Task: estimate the r2SCAN+U result for V$_{3}$Ca$_{2}$Sr$_{3}$O$_{13}$ (space group P-1).
Answer: energy of formation -3.00 eV/atom

Task: estimate the r²SCAN result for TaPd10Cu4 (space group I4/m).
Answer: energy of formation -0.23 eV/atom

Task: estimate the r2SCAN+rVV10 result for Cr$_{3}$Al$_{4}$Te$_{10}$ (space group R3m).
Answer: energy of formation -0.46 eV/atom

Task: estimate the r²SCAN result for Heusler SnMnRu$_{2}$.
Answer: energy of formation -0.22 eV/atom

Q: What does r²SCAN give for Mo5ReAsTe7 (space group P-1)?
A: The energy of formation is -0.23 eV/atom.

Task: estimate the r²SCAN result for BaPdSe (space group Cmcm).
Answer: energy of formation -1.38 eV/atom

Q: What does r2SCANh give for Al$_{11}$Y$_{6}$GeN$_{18}$ (space group P1)?
A: The energy of formation is -1.53 eV/atom.

Q: What does r²SCAN give for ReW$_{2}$C$_{3}$ (space group P-62m)?
A: The energy of formation is -0.09 eV/atom.

Task: estimate the r2SCAN+rVV10 result for Hf4Zr4TlSi8Sb4Te4 (space group Cmmm).
Answer: energy of formation -0.70 eV/atom

Q: What does r²SCAN give for AlW$_{2}$Si$_{3}$ (space group P4mm)?
A: The energy of formation is -0.27 eV/atom.

Q: What does r2SCAN+U give for CoNi$_{16}$Si$_{7}$O$_{32}$ (space group Cm)?
A: The energy of formation is -1.92 eV/atom.

Q: What does r2SCAN+rVV10 give for Tl$_{3}$Sb (space group P6$_{3}$/m) (treated as non-magnetic)?
A: The energy of formation is -0.04 eV/atom.

Q: What does r²SCAN give for Cu$_{3}$Si$_{2}$ (space group R-3m)?
A: The energy of formation is 0.12 eV/atom.

Task: estimate the r2SCAN+rVV10 result for Sr2Bi2Se5 (space group P-3m1).
Answer: energy of formation -1.27 eV/atom

Task: estimate the r²SCAN result for Ti$_{2}$ScLiO$_{6}$ (space group R3).
Answer: energy of formation -3.33 eV/atom

Task: estimate the r²SCAN result for In$_{2}$Pd$_{5}$Ge (space group Pbam).
Answer: energy of formation -0.54 eV/atom

Task: estimate the rev-vdW-DF2 result for OsRe$_{16}$MoAs$_{42}$ (space group Cm).
Answer: energy of formation -0.06 eV/atom

Task: estimate the r²SCAN result for Ba2CdHfO5 (space group Pmm2).
Answer: energy of formation -2.88 eV/atom

Q: What does r²SCAN give for YLaB$_{2}$O$_{6}$ (space group P-1)?
A: The energy of formation is -3.33 eV/atom.

Q: What does r2SCAN+rVV10 give for KCa4Hg2GaC16 (space group P-3m1)?
A: The energy of formation is -0.15 eV/atom.

Q: What does r2SCAN+rVV10 give for Mg$_{3}$Cu$_{4}$TeO$_{8}$ (space group R-3m)?
A: The energy of formation is -1.61 eV/atom.

Task: estimate the r2SCAN+rVV10 result for Mg8MoCd7Sn16As32 (space group P-4).
Answer: energy of formation -0.26 eV/atom

Q: What does r²SCAN give for Pb$_{5}$Hg$_{7}$Au$_{2}$Nb$_{2}$S$_{4}$ (space group P3m1)?
A: The energy of formation is -0.35 eV/atom.

Task: estimate the r²SCAN result for Ba2PbHfO6 (space group R-3).
Answer: energy of formation -2.79 eV/atom

Q: What does r2SCAN+rVV10 give for AlB2-type manganese diboride (space group P6/mmm)?
A: The energy of formation is -0.35 eV/atom.
When MnB2 (P6/mmm) is measured, the formation enthalpy is -94.1 kJ/mol (hexagonal, 298.15 K).

Q: What does r²SCAN give for 14H-silicon carbide?
A: The energy of formation is -0.30 eV/atom.
Experiment gives SiC (cubic, beta, F-43m) a formation enthalpy of -65.3 kJ/mol (298.15 K).

Task: estimate the r²SCAN result for Zn$_{2}$O$_{2}$H$_{2}$ (space group Cmc2$_{1}$).
Answer: energy of formation -1.02 eV/atom

Q: What does r²SCAN give for SnCaSr$_{2}$Na$_{2}$O$_{6}$ (space group Fddd)?
A: The energy of formation is -2.41 eV/atom.

Task: estimate the r²SCAN result for Ti$_{2}$Pm$_{2}$O$_{7}$ (space group P2$_{1}$).
Answer: energy of formation -3.61 eV/atom

Task: estimate the r²SCAN result for SrAg7FeV7F48 (space group C2/m).
Answer: energy of formation -2.59 eV/atom

Task: estimate the r²SCAN result for OsZn$_{6}$Mg$_{47}$N$_{36}$ (space group P-6).
Answer: energy of formation -0.75 eV/atom

Q: What does PBEsol give for GaBiCs$_{2}$GeSe$_{3}$ (space group P-1)?
A: The energy of formation is -0.66 eV/atom.